Simulation summary

We ran WC on LaNbO4 (I41/amd) and found that its heat of formation is -3.18 eV per atom. When Ru2Pt7 (P-31m) is calculated with PBEsol, the softest optical mode frequency at q = 0 (negative if unstable) is 76.52 cm^-1. We ran HSE06 on ordered InSn0.5Ge0.5Te2 (P2/m) and found that its calculated band gap is 0.00 eV. We ran r2SCAN+D3(BJ) on La3Ru2Ge3 (C2/m) (+2% (010) biaxial strain, out-of-plane dimension fixed) and found that its electronic DOS in a window of about ±0.2 eV centered on the Fermi energy is 0.455 states/eV per atom, its E(ε) − E(0) is 8.367 meV atom⁻¹ and its mean biaxial stress (tension positive) is 2.720 GPa. When CoNi3Se4 (P-43m) is calculated with MACE-MPA-0 (machine-learned potential), the modulus of rigidity (Hill average) is 18.83 GPa, the Young's modulus (Voigt–Reuss–Hill average) is 48.64 GPa, the C11 is 61.01 GPa, the C12 is 27.76 GPa, the C44 is 20.47 GPa and the VRH Poisson's ratio is 0.291. When Pd3In2 (P-3m1) is calculated with PBEsol, the heat of formation is -0.37 eV per atom. We ran rev-vdW-DF2 on ordered MoS1.5Te0.25Se0.25 (P1) and found that its electron effective mass is 0.67 m₀. We ran r2SCAN on ordered In0.8Al0.2P0.4As0.6 (R3m) and found that its reciprocal of the direction-averaged inverse hole effective mass is 0.130 m₀. When Ir2RhSe8 (P-1) is calculated with SCAN, the electronic DOS in a window of about ±0.4 eV centered on the Fermi energy is 0.348 states/eV per atom. We ran SevenNet-l3i5 (machine-learned potential) on LaAg3AuSi2 (Amm2) and found that its bulk modulus B_0 is 90 GPa. When CsNa2SbSe4 (I-42m) is calculated with vdW-DF-cx, the heat of formation is -0.84 eV per atom. We ran optPBE-vdW on Ti9Zn3CN2 (P-3m1) (remark: doubtful: it includes the strain energy of another functional's geometry) and found that its heat of formation is -0.80 eV per atom.